Within PET-OMAD-S (machine-learned potential), CaPt₂GeSi in No. 129 is found to have a lowest zone-centre optic mode frequency (negative when imaginary) of 51.14 cm^-1.
A (110)-cut slab of WRh (~8 Å thick ({100} of the parent cubic lattice), outermost Rh replaced by Ir) was studied in r2SCAN meta-GGA, where its vacuum work function equals 4.9 eV.
Within DFT (PBEsol), Ta₃W in No. 166 is found to have an electronic DOS in a window of about ±0.4 eV centered on the Fermi energy of 1.038 states/eV per atom.
Within rVV10, an atomically thin sheet of InGaSeTe in No. 186 (2-layer stack) is found to have a theoretical band gap E_g of 0.7 eV.
Within DFT (PBEsol), a neutral Mn monovacancy (4-fold site) in Cr₃Mn₃O₈ in No. 12 (28-atom supercell) (remark: not the ground state; doubtful: the moment doesn't fit the electron count, so bands are partly filled on this k-mesh) is found to have a total magnetic moment per cell of 38.89 μ_B and a highest spin moment of any atom of 4.015 μ_B.
Mg3Au2In in Pmc21 was studied in r2SCAN meta-GGA, where its enthalpy of formation equals -0.5 eV/atom.
Within r2SCAN+rVV10, substitutional Au on the Pd site in PdSn₅ in No. 69 (1-in-4 replacement) is found to have an electronic DOS in a window of about ±0.4 eV centered on the Fermi energy of 0.422 states/eV per atom.
Substitutional Cu on the Pd site (site 3 of 3) in PtPd₅GeSi₂ in No. 38 (1-in-20 replacement) was studied in HSE06 hybrid DFT, where its electronic DOS in a window of about ±0.4 eV centered on the Fermi energy equals 0.140 states/eV per atom.
Within r2SCAN+D3(BJ)-ATM, an atomically thin sheet of InSbSe₃ in No. 156 (1-layer-thick film) is found to have a cleavage energy of 0.3 J m⁻².
Substitutional F on the O site (site 2 of 4) in copper selenate (CuSeO₄) in No. 2 (1-in-24 replacement) was studied in r2SCAN meta-GGA (remark: doubtful: a label or description may not fit the structure that was computed), where its average distance from the dopant site to its nearest neighbor equals 1.834 Å.
the CaAgGe₂(010) surface in No. 11 (film thickness 4.2 Å) was studied in r2SCAN+SOC (remark: doubtful: it includes the strain energy of another functional's geometry), where its surface energy γ equals 0.8 J m⁻².
the Ti₂Co₃Ga(101̄0) surface in No. 164 (film thickness 7.1 Å) was studied in r2SCAN meta-GGA (remark: doubtful), where its theoretical band gap E_g equals 0.0 eV.